Calculations on C2H9N4O5P (P-1) with r2SCAN+rVV10 yield an average partial charge on carbon by Bader partitioning of 1.93 e, an average partial charge on hydrogen by Bader partitioning of 0.55 e, an average partial charge on phosphorus by Bader partitioning of 3.87 e, an average partial charge on oxygen by Bader partitioning of -1.47 e and an average partial charge on nitrogen by Bader partitioning of -1.33 e.
Calculations on trigonal Ni2CaSrAs2 (P-3m1) with r2SCAN yield an average partial charge on strontium by Bader partitioning of 1.39 e, an average partial charge on calcium by Bader partitioning of 1.43 e, an average partial charge on nickel by Bader partitioning of -0.32 e and an average partial charge on arsenic by Bader partitioning of -1.09 e.
With r2SCAN, we obtain for tetragonal Sn3Pd4La2Sb (P-4m2) an average partial charge on lanthanum by Bader partitioning of 1.61 e, an average partial charge on palladium by Bader partitioning of -0.88 e, an average partial charge on tin by Bader partitioning of 0.13 e and an average partial charge on antimony by Bader partitioning of -0.10 e.
Calculations on trigonal Pu2Cs3Br9 (P-3m1) with r2SCAN+U yield an average partial charge on cesium by Bader partitioning of 0.88 e, an average partial charge on plutonium by Bader partitioning of 1.91 e and an average partial charge on bromine by Bader partitioning of -0.72 e.